formula & functional & result \\
\hline
I$\bar{4}$2d CuInSe$_2$ (103) with a P4$_1$2$_1$2 MgAs$_4$ (101) overlayer & r2SCAN+rVV10 with HSE06 band edges & valence band offset E$_v$(MgAs$_4$) − E$_v$(CuInSe$_2$) 0.174 eV; conduction band offset E$_c$(MgAs$_4$) − E$_c$(CuInSe$_2$) 0.835 eV \\
Pnma LaScO$_3$ (100) with a Fd$\bar{3}$m Ge (110) overlayer & r2SCAN+rVV10 with HSE06 band edges & valence band offset E$_v$(Ge) − E$_v$(LaScO$_3$) 3.91 eV; conduction band offset E$_c$(Ge) − E$_c$(LaScO$_3$) -1.25 eV \\